## diamond cubic elemental silicon, Ge–vacancy pair (Ge_Si–Vac_Si), lowest-energy configuration for each charge state
DFT-HSE06 results
remark: it may have changed its form
E_form(ε = +1%) − E_form(ε = 0), uniaxial σ ∥ [110], q = +1, EF = EV, lowest-energy orientation: 8 meV

## process BF(NH2)(g) + e⁻ → B(NH2)(g) + F⁺(g) + 2e⁻
CCSD(T)//ωB97X-D3(BJ) results
remark: not checked against measurements
thermochemical threshold at 0 K: 22.79 eV

## the aqueous cleavage of the Ge-Si bond of GeHF2-SiH3 (a cluster model of SiGe) by F⁻, 3 further explicit waters, etchant at 1 mol/L, associative path
ωB97M-V/SMD//B3LYP-D4 results
remark: this method missed its lab check
relative electronic energy of the pre-reactive complex (separated reactants set to zero): -33.7 kJ mol⁻¹
electronic energy of the first intermediate (adduct) relative to the separated reactants: -67.7 kJ mol⁻¹
electronic energy change from the separated reactants to the second transition state, in which a new Ge–O bond is formed: -12.7 kJ mol⁻¹
electronic energy ΔE of intermediate 2 (adduct) referenced to the free reactants: -20.1 kJ mol⁻¹
electronic energy of TS3 (Ge-Si bond cleavage) relative to the separated reactants: 81.5 kJ mol⁻¹
electronic energy of the third intermediate relative to the separated reactants (with the bond broken and a new group on the center): 68.7 kJ/mol

## thermal ALD of Ru on Ru(0001) from Ru(MeCp)2, then CH3CH2I, then H2, doses: 10 Pa for 2 s then 100 Pa for 10 s then 100 Pa for 10 s, with 5 s purges
a mean-field microkinetic model on optB88-vdW//rev-vdW-DF2 (worse than guessing on published processes) results
remark: this model missed its lab check; the model has no sink for the precursor's carbon, so any that stays limits growth; no growth of Ru, with solid C favoured; that may be false, as this functional puts deposition too far uphill
net Ru growth per cycle at 100 °C: 0.00 atoms/nm²
net Ru growth per cycle at 200 °C: 0.00 atoms/nm²
net Ru growth per cycle at 300 °C: 0.00 atoms/nm²
net Ru growth per cycle at 400 °C: 0.086 atoms/nm²

## the reaction SiCl3I* → SiCl2I* + Cl* on Si-terminated PtSi(011) (axes b < a < c)
optB88-vdW//rev-vdW-DF2 results
remark: not checked against measurements
energy of reaction with all species adsorbed separately: -1.49 eV

## 180° (010) wall between ferroelectric domains of Pca21 orthorhombic HfO2, with the tetragonal pattern kept and the polar layers in register
HSE06 on r²SCAN+rVV10 geometries results
remark: not checked against measurements
domain wall energy density: 365.4 mJ/m²
wall-migration barrier for the entire wall advancing one step, each O staying in its own cation tetrahedron: 72.7 mJ/m²

## peroxide-type STH defect (q = +2) in a-InGaZnO (In/Ga/Zn = 2/1/3), within a few angstroms of one oxygen site at the valence band top, originally bonded to zinc at 1.93 Å and indium at 2.04 and 2.07 Å, Fermi level at the conduction band bottom, relative to the film without the defect
DFT-r2SCAN results
remark: a learned potential made the glass; not checked against measurements, and a related check on crystals missed; one site in one model; the holes would rather be in the valence band
energy of formation for charge state +2: 2.50 eV

## P42/mnm SnO2 containing 8.6×10²⁰ Si atoms/cm³ in place of 3.12% of the Sn atoms, periodic dopants in charge state q = 0, undoped lattice parameters from r2SCAN, w/o SOC
HSE06 on r²SCAN geometries results
remark: not checked against measurements
change in VBM energy due to doping, with the host atom cores as reference: 0.128 eV
spectral weight retained by the valence band edge: 80 %
silicon character of the valence band edge: 0.0 %
ΔE_CBM (doped minus undoped, host cores aligned): -0.036 eV
spectral weight retained by the conduction band edge: 100 %
proportion of the CBM wavefunction residing on Si: 1.0 %

## gas-phase reaction Rh(acac)(cod) → Rh(cod) + acac, acac: acetylacetonate, cod: 1,5-cyclooctadiene
CCSD(T)//PBE0-D3(BJ) results
remark: not checked against measurements
ΔH_298K of reaction: 435.0 kJ mol⁻¹

## bare Cu(111) surface, tetrakis(dimethylamido)hafnium adsorbed on a full inhibitor layer of hexanethiol (bound by HexSH → C6H13S* + ½ H2; 6.1 per nm²), in-plane cell area 1.48 nm²
optB88-vdW//r²SCAN+rVV10 results
remark: not checked against measurements
adsorption energy for molecular (undissociated) adsorption, negative if favourable: -0.63 eV

## pair of neutral Ca and I atoms in vacuum, lowest-lying state found, taken as positive with the positive pole at I
scalar-relativistic r²SCAN results
dipole moment μ at an interatomic distance of 0.6 Å: -3.77 D
dipole moment μ at an interatomic distance of 0.7 Å: -2.00 D
dipole moment μ at an interatomic distance of 0.8 Å: -2.52 D
dipole moment μ at an interatomic distance of 0.9 Å: -2.80 D
dipole moment μ at an interatomic distance of 1 Å: -2.76 D
dipole moment μ at an interatomic distance of 1.1 Å: -0.20 D

## delta-niobium dihydride
r²SCAN + Boltzmann transport with electron-phonon scattering results
remark: this method missed its lab check
intrinsic (phonon-limited) resistivity ρ at 295 K: 12.9 μΩ cm
electron mean free path at 295 K, ρλ/ρph: 6.32 nm

## polar orthorhombic (Pca21) ZrO2 with Lu on 6.25% of the cation sites and compensating vacancies on 1.56% of the O sites, (001) film, 0% biaxial strain, one Zr30Lu2O63 SQS
DFT-r2SCAN results
remark: not checked against measurements
average clamped static dielectric constant: 25.6
εzz^S (static, z along the film normal): 28.1
direction-averaged optical permittivity: 4.95
static dielectric constant along the long a axis at fixed strain: 21.5
ε22(0), electronic plus ionic, at fixed strain: 27.1
static dielectric constant along the polar c axis at fixed strain: 28.1

## amorphous In-Ga-Zn-O (In:Ga:Zn = 2:2:1), In atom (bonded to 6 O; to 5 O without the defect; 2.81 Å from the defect) at interstitial H (charge -1; as a hydroxyl; nearest metals In at 2.6 Å, In at 2.6 Å, In at 2.7 Å, Ga at 2.8 Å and In at 2.8 Å)
HSE06 on r²SCAN geometries results
remark: such values missed their lab check, which had only other elements; a learned potential made the glass; it may ionize in a larger cell; metals trap two of the electrons, and in HSE06 such forms are almost never as stable as charge +1; the sign means little, as η is near 1
C_Q (e²qQ/h) of ¹¹⁵In: 238 MHz

## pristine CoSi2(111) terminated by a complete Si–Co–Si triple layer, O atom (in OH; bonded to H, and to Si of the surface) of reacted HCOOH (split into OH (on Si) and CHO (on Co and Si)), coverage 0.91 × 10¹⁴ cm⁻²
PBEsol ΔSCF on r²SCAN+rVV10 geometries results
remark: its lab check passed, but had no case like this; other products may be lower
O 1s binding energy (referenced to the Fermi level, calibrated to one measured line): 531.33 eV

## amorphous phase of InGaZnO4 (3 K/ps quench), O atom (neighbours Zn at 1.95 Å (which has 4 O), Zn at 1.96 Å (4 O), In at 2.07 Å (4 O); 2.32 Å from the defect) at an O vacancy (charge +1; the missing O was bonded to 1 In, 1 Ga and 2 Zn; nearest metals Ga at 1.8 Å, Zn at 1.9 Å, In at 2.5 Å, Zn at 2.8 Å and Ga at 3.6 Å)
DFT-r2SCAN results
remark: a learned potential made the glass; it may ionize in a larger cell; this form is never the stable one in HSE06
s-channel spin population in the atom's projector augmented-wave sphere: 0.009 electrons
p spin population ρp inside the atom's PAW sphere: 0.066 electrons

## 4-layer stack of H-MoTe2 in AbA CaC AcA CbC stacking, stacking listed bottom to top, anions in uppercase
r²SCAN+rVV10 results
out-of-plane distance between the interfacial atomic planes of layers 1 and 2 from the bottom: 3.569 angstrom
out-of-plane distance between the interfacial atomic planes of layers 2 and 3 from the bottom: 3.524 angstrom
out-of-plane distance between the interfacial atomic planes of layers 3 and 4 from the bottom: 3.569 angstrom

## gas-phase reaction Si(tBu)(OMe)3 → Si(OMe)3 + tBu
a collision-limit estimate on ωB97M(2)//PBE0-D3(BJ) results
remark: not checked against measurements
maximum possible log10 k∞ at 200 °C, k∞ in s⁻¹: -20.4
maximum possible log10 k∞ at 300 °C, k∞ in s⁻¹: -13.3
maximum possible log10 k∞ at 400 °C, k∞ in s⁻¹: -8.4

## amorphous In-Ga-Zn-O (In:Ga:Zn = 5:1:3), In atom (bonded to 5 O; 4.00 Å from the defect) at interstitial H (charge -1; as H on metal; nearest metals In at 2.0 Å, In at 2.0 Å, Zn at 2.4 Å, Zn at 2.8 Å and In at 3.6 Å)
HSE06 on r²SCAN geometries results
remark: such values missed their lab check, which had only other elements; a learned potential made the glass; usually not the lowest form at this charge; the sign means little, as η is near 1
C_Q (e²qQ/h) of ¹¹⁵In: -186 MHz

## regular Ge–Ge bond near the Ge(001)/GeO2 interface, 1.1 Å into the Ge from interface 1, total charge 0, reaction: Ge-Ge + H2O → Ge-OH + H-Ge
r²SCAN + harmonic transition-state theory results
remark: one path at one site in one model; an end point may not be fully relaxed; only H's modes are counted; no tunnelling; not checked against measurements
hydrogen-to-deuterium isotope effect on the forward reaction rate at 125 °C: 5.5
hydrogen-to-deuterium isotope effect on the forward reaction rate at 400 °C: 2.9
reverse H/D kinetic isotope effect at 125 °C: 2.1
reverse H/D kinetic isotope effect at 400 °C: 1.7

## gas-phase electron-impact dissociative ionization e + MoF2Cl → MoFCl⁺ + F + 2e
CCSD(T)//ωB97X-D3(BJ) results
remark: not checked against measurements
thermochemical threshold at 0 K: 14.03 eV

## gaseous MoBr(CO)3⁺, triplet, cation of: bromotricarbonylmolybdenum
B2GP-PLYP-D3(BJ)//ωB97X-D3(BJ) results
quintet–triplet electronic energy gap (EQ − ET): 0.48 eV

## surface-fluorinated monoclinic HfO2(-111) (F coverage: 18.3 atoms/nm²), reaction HfCl3* + F* + SiCl4(g) → HfCl4* + SiFCl3(g) at a top Hf atom (originally bonded to already come out onto the surface, 6.3 Å from its site, and has 6 F), restructured surface, 1.31 nm² supercell
rev-vdW-DF2//r²SCAN+rVV10 results
remark: not checked against measurements; a state may be metastable; includes a rearrangement of the surface; the surface has many rebuilt forms, and lower ones may exist; the surface is metastable, as it has a lower form
ligand-uptake reaction energy: 0.10 eV

## silylated SiO2 (α-cristobalite, (101) face) with 2.4 –OSi(CH₃)₃ and 2.4 residual OH per nm², C atom (in C5H2F6O2; bonded to O and 2 C, and to C of the surface) of reacted hexafluoroacetylacetone (enol) (turned into C6H5F6O2 (with CH3 from the slab, on Si)), coverage 0.61 × 10¹⁴ cm⁻²
HSE06 ΔSCF on r²SCAN+rVV10 geometries results
remark: its lab check passed, but had no case like this; one of several forms of this termination; other products may be lower
C 1s binding energy (referenced to the vacuum level of the adsorbate-free surface, calibrated to one measured line): 292.53 eV